{"compound": "FeCuAs₂O₆", "space_group": "R3", "method": "EV93", "remark": "doubtful: the cells may be in different spin or electronic states, so their differences needn't come from the stated change", "electronic DOS in a window of about ±0.4 eV centered on the Fermi energy [states/eV per atom]": 0.326, "spin polarization P close to the Fermi level [%]": 12.97, "largest on-site spin moment [Bohr magnetons]": 2.897}
{"compound": "TiTa₂Mo₆", "space_group": "P-31m", "system": "Cr_Mo, 1-in-18 replacement", "method": "r2SCAN+rVV10", "electronic DOS in a window of about ±0.4 eV centered on the Fermi energy [states/eV per atom]": 0.670}
{"compound": "Ti3N", "space_group": "P6322", "system": "neutral Ti interstitial, 24-atom cell", "method": "HSE", "electronic DOS in a window of about ±0.4 eV centered on the Fermi energy [states/eV per atom]": 0.482}
{"compound": "MnZnSnSe4", "space_group": "Imma", "system": "neutral Se interstitial, 28-atom cell", "method": "r²SCAN", "electronic DOS in a window of about ±0.4 eV centered on the Fermi energy [states/eV per atom]": 0.220, "spin polarization P close to the Fermi level [%]": 35.42, "total spin moment ms of the cell [Bohr magnetons]": 18.84, "largest on-site spin moment [Bohr magnetons]": 4.403}
{"compound": "MoSi2-type Ti2Pd", "space_group": "I4/mmm", "system": "As substituting for Pd, 1 in 9", "method": "r2SCAN+D3(BJ)-ATM", "electronic DOS in a window of about ±0.4 eV centered on the Fermi energy [states/eV per atom]": 0.731}
{"compound": "Co₂Ni₃Si₁₀", "space_group": "I4/mmm", "method": "r2SCAN+rVV10+SOC", "electronic DOS in a window of about ±0.4 eV centered on the Fermi energy [states/eV per atom]": 0.153}
{"compound": "ScZnIn", "space_group": "P31m", "system": "Mg_Zn (next to 3 In and 6 Sc), 1-in-9 replacement", "method": "HSE12", "electronic DOS in a window of about ±0.4 eV centered on the Fermi energy [states/eV per atom]": 0.454}
{"compound": "HfTiTe4", "space_group": "Imma", "system": "In substituting for Hf, 1 in 4", "method": "GGA-PBEsol", "electronic DOS in a window of about ±0.4 eV centered on the Fermi energy [states/eV per atom]": 0.464}
{"compound": "ordered SnSi₂.₅Ge₂.₅C", "space_group": "P1", "system": "neutral Ge_Sn (next to 4 Ge), 28-atom supercell", "method": "GFN1-xTB (tight binding)", "electronic DOS in a window of about ±0.4 eV centered on the Fermi energy [states/eV per atom]": 0.138}
{"compound": "Hf₂O", "space_group": "Pnnm", "method": "HSEsol", "electronic DOS in a window of about ±0.4 eV centered on the Fermi energy [states/eV per atom]": 0.234}
{"compound": "Ba₂MnReO₆", "space_group": "I4/mmm", "system": "neutral Vac_O (site 1 of 2), 30-atom supercell", "method": "r²SCAN", "remark": "doubtful", "electronic DOS in a window of about ±0.4 eV centered on the Fermi energy [states/eV per atom]": 0.342, "spin polarization P close to the Fermi level [%]": -46.19, "total spin moment ms of the cell [Bohr magnetons]": 8.604, "largest on-site spin moment [Bohr magnetons]": 4.207}
{"compound": "Pd3In2S2", "space_group": "R-3m", "system": "neutral S vacancy, 28-atom cell", "method": "HSE", "electronic DOS in a window of about ±0.4 eV centered on the Fermi energy [states/eV per atom]": 0.333}